Calculations on a-Al–Ti–Hf–O (16.2 at.% Al, 10.8 at.% Ti, 9 at.% Hf and 64 at.% O) with r²SCAN+rVV10 (remark: a learned potential made the glass; this method failed its lab check; its conductivities tend to be low) yield an Allen-Feldman thermal conductivity at 300 K of 1.01 W/(m·K) and a thermal diffusivity D at T = 300 K of 0.400 mm²/s.

Calculations on amorphous B46H27N27 at 2.363 g/cm³ with r²SCAN+rVV10 (remark: a learned potential made the glass; the glass is under strong stress; this method failed its lab check; its conductivities tend to be low) yield an Allen-Feldman thermal conductivity at 300 K of 1.45 W/(m·K) and a thermal diffusivity D at T = 300 K of 0.621 mm²/s.